Simulation summary

| Compound | Symmetry | Case | Theory | Remark | Highest Γ-point phonon frequency [cm⁻¹] |
|---|---|---|---|---|---|
| Pd10 Ta1 V1 | C2/m | with the lattice vectors of HfTaPd₁₀ | PET-OMat-S (machine-learned potential) | without LO-TO splitting | 211 |
| C3 Ge1 Mo1 Ti1 | P3m1 | biaxial ε∥ = +1.6%, (0001) plane | PET-MAD-S 1.6 (machine-learned potential) | without LO-TO splitting | 702 |
| CuAu-I ordered InGaAs₂ | P4̄m2 | uniaxial [001] strain of +1% | DFT (PBEsol) | without LO-TO splitting | 239 |
| Zr5Co4Cu | P4/mmm | - | DFT (PBEsol) | without LO-TO splitting | 235 |